First-principles data

Within PET-MAD-S 1.6 (machine-learned potential), ordered Na0.5Li1.5SrS2 in Cm is found to have a lowest optical phonon at the zone centre (negative if imaginary) of 95.68 cm⁻¹. Within PET-OMat-S (machine-learned potential), intermetallic NiPd2Zn in Fm-3m is found to have a lowest optical phonon at the zone centre (negative if imaginary) of 143.2 cm⁻¹. indium phosphide (InP) (shear strain of +2.4% between the [110] and [001] directions) was studied in r2SCAN, where its lowest optical phonon at the zone centre (negative if imaginary) equals 293.4 cm⁻¹. Within HSE06, Pt3Ag2Cu in P-3m1 is found to have a lowest optical phonon at the zone centre (negative if imaginary) of 33.41 cm⁻¹.